formula & symmetry & functional & reflectivity at 450 nm [%] & reflectivity at 550 nm [%] & reflectivity at 633 nm [%] & reflectivity at 650 nm [%] \\
\hline
La₂Al₇ & P3̄m1 & DFT-r2SCAN & 63 & 66 & 64 & 64 \\